Computed values

Q: What does revPBE give for the (100) surface of Pt2GeSi (Pmn21) (5.4 Å film) (remark: doubtful: it includes the strain energy of another functional's geometry)?
A: The E_surf is 1.2 J/m².